a-InGaZnO₄ (low density, 5.53 g/cc), O atom (bonded to 1 Ga and 2 Zn; 3.65 Å from the defect) at an O vacancy holding one H (charge +1; as H on metal; the missing O was bonded to 1 In and 2 Ga; nearest metals Ga at 1.8 Å, Ga at 1.8 Å, In at 2.2 Å, Zn at 3.4 Å and In at 3.4 Å)
functional: HSE06 on r2SCAN geometries
remark: such values missed their lab check; a learned potential made the glass
oxygen-17 quadrupolar coupling C_Q: 4.72 MHz

amorphous SiO2, one He atom, at one cell's bottleneck, in a ring of 7 Si and 7 O atoms, centred 2.12 Å from the nearest atom of the undisturbed glass, closest contact He to O 2.35 Å, at the transition state
functional: r2SCAN+rVV10
remark: a learned potential made the glass
ω_harm of the guest (highest mode, fixed host): 430 cm⁻¹
harmonic wavenumber ν̃ of the 2nd highest guest mode in a rigid glass matrix: 240 cm⁻¹

elementary step CoO(acac)* → CoO* + acac* over the Co(0001) slab, acac: acetylacetonate
functional: RPBE//rev-vdW-DF2
remark: this method puts whole depositions too far uphill
reaction energy relative to isolated adsorbed species, without coadsorbate interactions: 1.30 eV

beta-carborundum, Mo substitutional on Si (Mo_Si), lowest-energy configuration for each charge state
functional: DFT-r2SCAN
remark: not checked against measurements
relaxation volume ΔV_rel of the 0 charge state: 7.6 Å3
dE_f/dε for biaxial strain in the (001) plane, tension positive, q = 0: -145 meV/%
strain derivative of the defect formation energy under uniaxial tension along [110], charge state 0: -77 meV/%

(0001)-oriented α-Al₂O₃ with a hydroxylated surface, 15.3 bridge-bonded OH per nm², reaction O-H* + Si2Cl6 → O-Si(SiCl3)Cl2* + HCl (first ligand exchange; SiCl3 = trichlorosilyl), 1.37 nm² simulation cell
functional: transition-state theory on ωB97M-V//r2SCAN+rVV10
remark: r2SCAN+rVV10 missed its lab check on barriers
common logarithm of the barrier-crossing frequency per free site, in s⁻¹, from the gas at 1 Torr and 100 °C: -2.4
common logarithm of the barrier-crossing frequency per free site, in s⁻¹, from the gas at 1 Torr and 200 °C: -1.9
common logarithm of the barrier-crossing frequency per free site, in s⁻¹, from the gas at 1 Torr and 300 °C: -1.5
common logarithm of the barrier-crossing frequency per free site, in s⁻¹, from the gas at 1 Torr and 400 °C: -1.3

wurtzite AlN (P63mc), Si on N's site, net spin 2 μB at charge +1 and 1 μB at charge 0
functional: DFT-HSE06
ΔQ (+1/0): 1.72 amu^½ Å
maximum displacement of any atom between the q = +1 and q = 0 geometries: 0.24 Å

amorphous InGaZnO_x (In/Ga/Zn molar ratio 10/1/1), O atom (bonded to 3 In at 2.07 to 2.17 Å), defect-free, melt-quenched sample 3
functional: LAK on r2SCAN geometries
remark: such values missed their lab check; a learned potential made the glass
oxygen-17 quadrupolar coupling C_Q: 5.95 MHz

wurtzite AlN with 8.33% Gd on the cation sublattice, (0001) film, biaxial strain ε = -2%, one Al₄₄Gd₄N₄₈ quasirandom cell, lowest-lying unconstrained +P to −P path found, 48 f.u.
functional: r2SCAN+rVV10
remark: not checked against measurements
ferroelectric switching barrier: 72.0 meV per formula unit

beta-trisilicon tetranitride (P6₃/m, No. 176), P substitutional on Si (P_Si), total magnetic moment 0 μB for q = -1 and 1 μB for q = -2
functional: DFT-r2SCAN
remark: it has rearranged away from the named sites; one charge is never the lowest (negative U); such energies were too low in their lab check
vertical photoionisation energy for electron release from charge state -2: 2.43 eV
vertical optical emission energy, defect to valence band, charge -2 before capture: 2.56 eV

bare W(110) slab, reaction [C4H7O]* + HfI4 → I* + [C4H7O]HfI3* at a full inhibitor layer of butanal (bound by butanal → C4H7O* + ½ H2; 4.0 per nm²), A = 1.48 nm², P = 10 Pa
functional: transition-state theory on r2SCAN+rVV10
remark: not checked against measurements; from a constrained structure, not a true saddle; the top may be a constrained point on the way into the layer; with estimated vibrations
activation energy for reaction out of the adsorbed state from the Arrhenius equation at 250 °C: 0.33 eV
log10 of the prefactor of the reaction from the adsorbed state in s⁻¹ at 250 °C: 12.1
common logarithm of the forward reaction rate coefficient (per second, from the adsorbed state) at 250 °C: 8.9
log₁₀ of the forward reaction rate per surface site (s⁻¹) at 250 °C, back reaction ignored: -2.1

substitutional Mo at one Se site next to a vacant Se site in the same Se plane of freestanding single-layer 2H-MoSe₂
functional: rev-vdW-DF2
remark: not checked against measurements
formation energy when neutral (from bcc Mo and solid Se): 6.95 eV
defect formation energy in the neutral charge state, Mo-rich limit: 5.10 eV
defect formation energy in the neutral charge state, Se-rich limit: 8.79 eV

Rh (Fm-3m), free-standing 0.94 nm thick (110) film, 7 atomic layers
functional: PBEsol on rescaled r2SCAN geometries
remark: functionals differ widely on its moments
max. site magnetic moment: 0.00 Bohr magnetons